Simulation summary

- rutile tin(IV) oxide, scandium-for-tin substitution ($\mathrm{Sc_{Sn}}$), charge state -1, free-carrier scattering neglected, directionally averaged: PBEsol (partly with r2SCAN force constants) + T-matrix and Boltzmann transport (remark: the same calculation in r2SCAN missed its lab check on dopants that give free carriers; the defect's scattering is probably a little low) defect concentration for a 10% reduction in lattice thermal conductivity at 300 K 9.7e+19 cm⁻³
- gaseous Rh(thd)(CO)2⁻, doublet, anion of: dicarbonyl(2,2,6,6-tetramethyl-3,5-heptanedionato)rhodium: ωB97X-D3(BJ) Rh Hirshfeld charge 0.14 e, Hirshfeld charge on the 2,2,6,6-tetramethyl-3,5-heptanedionato ligand -0.59 e, Hirshfeld partial charge on each coordinated CO -0.28 e, Hirshfeld atomic spin population of rhodium 0.49, Hirshfeld spin population on the 2,2,6,6-tetramethyl-3,5-heptanedionato ligand 0.09, Hirshfeld spin per CO 0.21